Simulation summary

1. Ba5Ta4O15 (P-3m1): HSEsol electronic permittivity 4.25
2. double perovskite strontium yttrium niobate: PBE0 electronic permittivity 3.98